First-principles data

PBEsol on HSE06 geometries gives a missing nitrogen atom next to a boron dopant on an aluminum site (VN–BAl) in wurtzite aluminum nitride (space group P63mc, #186) (charge +2, spin 1/2, about Cs symmetry, nucleus: Al with 3 N at 1.82 to 1.83 Å, 3.45 Å from the atom with the most spin) (remark: the isotropic part lacks core polarization) an isotropic hyperfine parameter a for ²⁷Al of 14.7 MHz and a ²⁷Al anisotropic hyperfine constant b (A∥ = a + 2b) of 7.02 MHz.

PBEsol on HSE06 geometries predicts that a gallium dopant on an aluminum site next to a carbon dopant on an oxygen site (GaAl–CO) in α-alumina (space group R-3c, #167) (charge 0, spin 1, about C1 symmetry, nucleus: Al with 5 O at 1.85 to 1.99 Å and 1 C at 1.94 Å, 1.94 Å from the atom with the most spin) (remark: the isotropic part lacks core polarization) has an isotropic hyperfine parameter a for ²⁷Al of 7.86 MHz and a ²⁷Al anisotropic hyperfine constant b (A∥ = a + 2b) of 3.87 MHz.